First-principles data

r²SCAN+U run on pyrochlore V₂Lu₂O₇, (211)-oriented surface, on: anion finished: H adsorption energy at an anion site = -1.04 eV
r²SCAN+U run on monoclinic MoY₂O₆ (#13), (013)-oriented surface, on: anion finished: H adsorption energy at an anion site = -1.96 eV
r²SCAN+U run on double perovskite MnMgLa₂O₆, (11-2)-oriented surface, on: anion finished: H adsorption energy at an anion site = -1.62 eV
r2SCAN run on Ba4Mo3O12(AsO4) (C2), (011) surface, on: anion finished: H adsorption energy at an anion site = -2.91 eV
r²SCAN+U run on monoclinic CoTi₂O₁₀P₂ (#14), (100)-oriented surface finished: H adsorption energy at an anion site = -0.65 eV
r²SCAN+U run on Magnéli phase trivanadium pentoxide (#13), (001)-oriented surface finished: H adsorption energy at an anion site = -0.66 eV
r²SCAN+U run on monoclinic CrLa₂O₆ (#15), (310)-oriented surface, on: anion finished: H adsorption energy at an anion site = -1.32 eV
r2SCAN run on cubic Ce₃CmO₈ (#221), (111)-oriented surface, on: anion finished: H adsorption energy at an anion site = -2.01 eV
r2SCAN run on orthorhombic Nd₈SiO₃₂As₇ (#23), (120)-oriented surface, on: anion finished: H adsorption energy at an anion site = -3.02 eV
r²SCAN+U run on monoclinic WZn₂O₄ (#15), (010)-oriented surface finished: H adsorption energy at an anion site = 0.25 eV
r2SCAN run on NdCuO3 (C2/m), (111) surface finished: H adsorption energy at an anion site = -1.45 eV
r²SCAN+U run on La2MgNiO6 (C2/m), (31-1) surface, on: anion finished: H adsorption energy at an anion site = -2.59 eV
r²SCAN+U run on triclinic Fe₅Cs₄Ge₄Si₃O₂₄ (#2), (100)-oriented surface, on: anion finished: H adsorption energy at an anion site = -2.64 eV
r2SCAN run on monoclinic Mo₆Sc₂BiLiO₂₄ (#4), (001)-oriented surface, on: anion finished: H adsorption energy at an anion site = -2.33 eV
r2SCAN run on Ca2SnO4 (Pbam), (111) surface finished: H adsorption energy at an anion site = -0.11 eV
r²SCAN+U run on orthorhombic VMg₂O₅ (#58), (101)-oriented surface, on: anion finished: H adsorption energy at an anion site = -2.83 eV